{"formula": "(CH3)3CNH2* → (CH3)3CNH* + H* on Mo(110) precovered with 5.3 I/nm²", "case": "supercell area of 1.12 nm²", "xc": "rev-vdW-DF2", "remark": "this method missed its lab check on clean surfaces' barriers; the layer rearranges into a higher form than its reference, and a lower one may exist; any barrier to entering the layer is left out", "ETS relative to the gas-phase reactant [eV]": 0.25}
{"formula": "the reaction HCOOH* → HCO* + OH* on Ru(0001) precovered with 1.3 hfac per nm²", "case": "1.59 nm² cell, hfac: hexafluoroacetylacetonate", "xc": "r²SCAN+rVV10//rev-vdW-DF2", "remark": "the same calculation in rev-vdW-DF2 missed its lab check on clean surfaces' barriers; any barrier to entering the layer is left out", "ETS relative to the gas-phase reactant [eV]": -0.93}
{"formula": "surface reaction CH3OH* → CH3O* + H* over Ir(211) in the presence of 1.6 adsorbed acac groups per nm²", "case": "1.82 nm² cell, acac: acetylacetonate", "xc": "optB88-vdW//rev-vdW-DF2", "remark": "the same calculation in rev-vdW-DF2 missed its lab check on clean surfaces' barriers; the layer has a lower arrangement that the search missed; the barrier may be too high, as the path starts above the reactants' lowest state; the search may have missed a lower arrangement of the layer; any barrier to entering the layer is left out", "ETS relative to the gas-phase reactant [eV]": -0.22}